DFT results

When FeCo2CSn (space group P4/mmm) (+0.75% (001) biaxial strain) is calculated with WC, the magnetic moment is 0.38 μ_B/atom. We ran PBE+U on Eu2CrC2 (space group Pnma) and found that its formation energy from the elements is 0.22 eV atom⁻¹. We ran MACE-MPA-0 (machine-learned potential) on TlHgGd (space group P6_3/mmc) (remark: without LO-TO splitting) and found that its ω_max(Γ) is 115 1/cm. We ran PBE+D3 on rutile MgF2 (space group P42/mnm) (-1.2% biaxial strain in the (001) plane) and found that its lowest optical-branch frequency at the BZ center (negative for an imaginary mode) is 32.13 1/cm.